According to DFT (r2SCAN), Ag diffusion along the symmetric tilt grain boundary of hcp Ru with boundary plane (11-21) and tilt axis [1-100] (remark: this method missed its lab check) has a segregation energy from its most stable site in bulk Ru (negative if bound) of -0.49 eV.

At the RPBE level, N diffusion along the coincidence interface of Ru(0001) with Si-terminated 3C-SiC(111) (matched at 4:3 surface cells, rotated by 30°, SiC strained by 1.4% and 1.4%) (remark: the same calculation in r2SCAN missed its lab check; an idealized interface) shows a segregation energy from its most stable site in bulk Ru (negative if bound) of -1.79 eV.